- VRh2Ni (space group P4/mmm, No. 123), lattice fixed to that of TiRh2Ni: GAM mean density of states in a window of roughly ±0.2 eV centred on EF 1.094 states/eV per atom, average band velocity magnitude at EF 2.295 10⁵ m/s, highest spin moment of any atom 0.000 μB
- VZn3Ga3 (space group R-3m): MS1 mean density of states in a window of roughly ±0.2 eV centred on EF 0.254 states/eV per atom
- Cs5CuSb2 (space group R-3m, No. 166): PET-OMat-S+D3(BJ) (machine-learned potential) isotropic shear modulus μ (Hill approximation) 5.04 GPa, VRH Young's modulus 13.55 GPa, single-crystal elastic constant C11 26.52 GPa, single-crystal elastic constant C12 12.53 GPa, single-crystal elastic constant C13 4.21 GPa, single-crystal elastic constant C33 34.60 GPa
- Hf2CrN (space group Immm, No. 71): DFT-PBEsol mean density of states in a window of roughly ±0.2 eV centred on EF 0.750 states/eV per atom, average band velocity magnitude at EF 2.437 10⁵ m/s, near-EF spin polarization 2.96 %, isotropic shear modulus μ (Hill approximation) 83.37 GPa, VRH Young's modulus 216.7 GPa, highest spin moment of any atom 0.273 μB